Computed values

Compound, Case, Theory, Remark, Q_Bader of O (ground state) [e], q_Bader(O) with the core hole (hole charge included) [e], Bader electron gain ΔN of the adsorbate in response to core ionization (overestimates the transferred charge)
am-SiO2 with a surface OH concentration of 4.1 per nm², "O atom (in ClH2OSi; bonded to H and Si; donating an H bond to O) of the adsorbed product of the step O-SiHCl2* + H2O → O-SiHCl(OH)* + HCl (earlier: SiHCl3 binds at O-H and loses Cl as HCl), surface coverage 0.69 nm⁻²", r²SCAN on r²SCAN+rVV10 geometries, "one small patch, and a learned potential made the glass; the surface is metastable, as it has a lower form; the product may have lower forms", -1.51, -0.93, 0.13